| Crystal | Symmetry | Method | Result |
|---|---|---|---|
| PdCu5Zn6 | Cmmm | r²SCAN | interband ε2 (0.5 eV) 105; interband ε2 (0.75 eV) 26; interband ε2 (1 eV) 9.1; interband ε2 (1.25 eV) 4.4; interband ε2 (1.5 eV) 2.4; interband ε2 (2 eV) 1.3 |
| As₃Ca₂Ni₄Sb | P4̄m2, No. 115 | r²SCAN | interband ε2 (3 eV) 8.7; interband ε2 (5 eV) 7.4 |